Simulation summary

- bare p(2×2) buckled-dimer (100) surface of germanium modified by adding 9.4 chlorine atoms per square nanometer, recoil ejection of GeCl3 from the surface, individual trajectory after a 2.729 eV surface-normal kick toward the vacuum on GeCl3 as a whole, linked to the slab by 1 Ge–Ge bond, its Ge located 1.39 Å below the uppermost atom, 1.28 nm² cell at 0 K: r²SCAN molecular dynamics (remark: may be off, as the trajectory didn't conserve energy well) magnetic moment enclosed by the atom-centred spheres of the GeCl3 at a simulation time of 34.08 fs 0.00 Bohr magnetons, magnetic moment enclosed by the atom-centred spheres of the GeCl3 at a simulation time of 69.81 fs 0.00 Bohr magnetons, magnetic moment enclosed by the atom-centred spheres of the GeCl3 at a simulation time of 114.46 fs 0.00 Bohr magnetons, magnetic moment enclosed by the atom-centred spheres of the GeCl3 at a simulation time of 185.91 fs 0.50 Bohr magnetons, magnetic moment enclosed by the atom-centred spheres of the GeCl3 at a simulation time of 315.41 fs 0.65 Bohr magnetons